Simulation summary

| Formula | Symmetry | Theory | Remark | Result | measured |
|---|---|---|---|---|---|
| CAS2 (CaAl2Si2O8) | P-3c1, No. 165 | DFT (r2SCAN) | - | maximum phonon frequency 1275 cm-1; arithmetic mean of the phonon frequencies 501 cm-1; Debye temperature from the mean phonon frequency 961 K; largest gap in the vibrational density of states (VDOS) 107 cm-1; phonon zero-point energy EZP 93.2 meV atom⁻¹; heat capacity per unit mass at constant volume and 298 K 0.743 J/g·K | CaAl2Si2O8 (P-1): Debye temperature = 546 K (298 K, from elastic constants) |
| CuN4H12I4 | C2/m, No. 12 | r2SCAN+rVV10 | - | maximum phonon frequency 3486 cm-1; highest LO phonon frequency at Γ 3486 cm-1 | - |
| C8H18ClLiN2O4 | Fdd2, No. 43 | r2SCAN+rVV10 | - | maximum phonon frequency 3163 cm-1; arithmetic mean of the phonon frequencies 1212 cm-1; Debye temperature from the mean phonon frequency 2325 K; largest gap in the vibrational density of states (VDOS) 1141 cm-1; phonon zero-point energy EZP 225.4 meV atom⁻¹; heat capacity per unit mass at constant volume and 298 K 1.25 J/g·K | - |
| MnScO3 | P2_1/c, No. 14 | r2SCAN+U | - | maximum phonon frequency 708 cm-1; highest LO phonon frequency at Γ 708 cm-1; arithmetic mean of the phonon frequencies 365 cm-1; Debye temperature from the mean phonon frequency 700 K; largest gap in the vibrational density of states (VDOS) 0 cm-1; phonon zero-point energy EZP 67.8 meV atom⁻¹ | - |
| A15 Mo3Pt | Pm-3n | DFT (r2SCAN) | - | maximum phonon frequency 261 cm-1 | - |
| KAlSiS4 | I-4, No. 82 | r2SCAN+rVV10 | - | maximum phonon frequency 572 cm-1; highest LO phonon frequency at Γ 572 cm-1; arithmetic mean of the phonon frequencies 261 cm-1; Debye temperature from the mean phonon frequency 500 K; largest gap in the vibrational density of states (VDOS) 20 cm-1; phonon zero-point energy EZP 48.5 meV atom⁻¹ | - |
| BeCdGe2P4 | I-4 | DFT (r2SCAN) | - | maximum phonon frequency 529 cm-1; highest LO phonon frequency at Γ 529 cm-1; arithmetic mean of the phonon frequencies 272 cm-1; Debye temperature from the mean phonon frequency 522 K; largest gap in the vibrational density of states (VDOS) 90 cm-1; phonon zero-point energy EZP 50.6 meV atom⁻¹ | - |
| Ag6(AsF6)F6 | R-3, No. 148 | DFT (r2SCAN) | may be too low, without LO-TO splitting | maximum phonon frequency 657 cm-1 | - |
| Sr2CrNbO6 | C2/m, No. 12 | r2SCAN+U | - | maximum phonon frequency 834 cm-1; arithmetic mean of the phonon frequencies 334 cm-1; Debye temperature from the mean phonon frequency 641 K; largest gap in the vibrational density of states (VDOS) 107 cm-1; phonon zero-point energy EZP 62.1 meV atom⁻¹; heat capacity per unit mass at constant volume and 298 K 0.472 J/g·K | - |
| Sr2AgCuO4 | P4/mmm, No. 123 | DFT (r2SCAN) | may be too low, without LO-TO splitting | maximum phonon frequency 552 cm-1 | - |
| MgAl2Se4 | R-3m | r2SCAN+rVV10 | - | maximum phonon frequency 481 cm-1; arithmetic mean of the phonon frequencies 203 cm-1; Debye temperature from the mean phonon frequency 390 K; largest gap in the vibrational density of states (VDOS) 47 cm-1; phonon zero-point energy EZP 37.8 meV atom⁻¹; heat capacity per unit mass at constant volume and 298 K 0.402 J/g·K | - |
| potassium vanadium trioxide (KVO3) | Pbcm, No. 57 | DFT (r2SCAN) | - | maximum phonon frequency 1018 cm-1; highest LO phonon frequency at Γ 1018 cm-1; arithmetic mean of the phonon frequencies 354 cm-1; Debye temperature from the mean phonon frequency 679 K; largest gap in the vibrational density of states (VDOS) 138 cm-1; phonon zero-point energy EZP 65.8 meV atom⁻¹ | - |
| Y2Pd2In | P4/mbm | DFT (r2SCAN) | - | maximum phonon frequency 179 cm-1; arithmetic mean of the phonon frequencies 108 cm-1; Debye temperature from the mean phonon frequency 207 K; largest gap in the vibrational density of states (VDOS) 0 cm-1; phonon zero-point energy EZP 20.1 meV atom⁻¹; heat capacity per unit mass at constant volume and 298 K 0.241 J/g·K | - |
| CdGa4As4Se | R3m, No. 160 | DFT (r2SCAN) | - | maximum phonon frequency 280 cm-1; highest LO phonon frequency at Γ 280 cm-1; arithmetic mean of the phonon frequencies 168 cm-1; Debye temperature from the mean phonon frequency 323 K; largest gap in the vibrational density of states (VDOS) 0 cm-1; phonon zero-point energy EZP 31.3 meV atom⁻¹ | - |
| YWN3 | Ama2, No. 40 | DFT (r2SCAN) | - | maximum phonon frequency 1001 cm-1; highest LO phonon frequency at Γ 1000 cm-1; arithmetic mean of the phonon frequencies 387 cm-1; Debye temperature from the mean phonon frequency 743 K; largest gap in the vibrational density of states (VDOS) 82 cm-1; phonon zero-point energy EZP 72.0 meV atom⁻¹ | - |
| Mg2CdTeSe2 | Cmc2_1, No. 36 | r2SCAN+rVV10 | - | maximum phonon frequency 318 cm-1; highest LO phonon frequency at Γ 318 cm-1; arithmetic mean of the phonon frequencies 160 cm-1; Debye temperature from the mean phonon frequency 306 K; largest gap in the vibrational density of states (VDOS) 63 cm-1; phonon zero-point energy EZP 29.7 meV atom⁻¹ | - |